First-principles data

| compound | space group | system | functional | remark | result |
|---|---|---|---|---|---|
| Mn₂TaSi | Fm3̄m | Ge_Si defect, substitution level 1/8 | HSE | - | electron spin polarization in an energy window around E_F -99.91 %; total spin magnetic moment of the cell 8 μ_B |
| Ta₃Mg₅N₈ | R3̄m | neutral Vac_Mg defect (site 2 of 3), 32-atom simulation cell, with respect to the elemental phases | AM05 | doubtful: it includes the strain energy of another functional's geometry | formation energy 3.31 eV |
| TaRu2Pt | P4/mmm | neutral Ta-on-Pt antisite, 32-atom cell | r²SCAN | - | average nearest-neighbor outward relaxation at the defect site 0.023 Å; largest atomic shift in the host crystal 0.102 Å |
| PdRb₂H₄ | I4/mmm | - | r²SCAN | - | bulk modulus 14 GPa |
| Mo₂WNbSi₈ | I4/mmm | - | GGA-PBEsol | - | electronic density of states near the Fermi level (within about 0.4 eV) 0.233 states/eV per atom |
| MgSrBa₂O | P4/mmm | - | BLYP | - | electronic density of states near the Fermi level (within about 0.4 eV) 0.751 states/eV per atom |
| IrLi₂Na₂O₄(001) surface | C2/m | film thickness 12.0 Å | r²SCAN | - | avg. NN distance r_NN 2.000 Å; slab thickness between the outermost nuclei 10.33 Å; minimum nearest-neighbour distance 1.824 Å |
| AlIn₃P₃As | Cm | neutral In_Al defect (next to 3 As and 1 P), 32-atom simulation cell, with respect to the elemental phases | HSE | doubtful: it includes the strain energy of another functional's geometry | formation energy 0.71 eV |
| PdF₄ (palladium tetrafluoride) | Fdd2 | O_F defect (1-fold site), x_O = 3.12% | r²SCAN+rVV10 | - | total spin magnetic moment of the cell 1 μ_B; largest on-site spin moment 0.845 μ_B |
| Nb2VMo5 | I4/mmm | - | PET-MAD-S 1.6 (machine-learned potential) | - | isotropic shear modulus μ (Hill approximation) 73.84 GPa; E_Hill 189.7 GPa; single-crystal elastic constant C11 280.8 GPa; single-crystal elastic constant C12 86.08 GPa; single-crystal elastic constant C13 80.28 GPa; single-crystal elastic constant C33 265.4 GPa |
| PdTiSi | P6̄2m | - | r²SCAN | - | mass density 6.825 g/cm^3; avg. NN distance r_NN 2.509 Å; cell length a 6.415 Å; cell length c 3.735 Å; average distance d_avg from Si to the 9 nearest atoms 2.581 Å |
| PdPtRhTi | P1̄ | - | HISS+SOC | - | electronic density of states near the Fermi level (within about 0.4 eV) 0.485 states/eV per atom |
| Ni₃Si (trinickel silicide) | Pm3̄m | Na_Si defect, substitution level 1/8 | MACE-MPA-0 (machine-learned potential) | - | substitutional energy 3.43 eV |
| Fe2Ir5Ni2 | C2/m | - | GGA-PBEsol | not the ground state | magnetization M 0.63 μ_B/atom |
| Fe₄Mn₃(100) surface | I4mm | film thickness 4.9 Å | r²SCAN | doubtful: it includes the strain energy of another functional's geometry | surface energy σ 2.43 J m-2 |
| SnZnCu₂Se₂Te₂ | Fmm2 | - | r²SCAN | - | average volume per atom 25.9 Å³/atom |